Within PET-MAD (a learned potential), a 4-fold supercell of the copper Σ3(111) grain boundary containing an open-site vacancy and substitutional sulfur on the compressed site is found to have a segregation energy per defect of -0.0975 eV, a boundary energy of 0.744 J/m² and an excess volume of 1.02 Å.